Calculated properties

| Formula | Space group | Case | Theory | Remark | Result |
|---|---|---|---|---|---|
| AuS2Cl | C222_1, No. 20 | - | PBEsol | doubtful: it includes the strain energy of another functional's geometry | E_f -0.16 eV per atom |
| MnCo2Sn3 | Cmmm, No. 65 | biaxial ε∥ = +2%, (100) plane | PET-OMat-S (machine-learned potential) | without LO-TO splitting | highest-frequency Γ mode without LO–TO splitting 236 cm^-1 |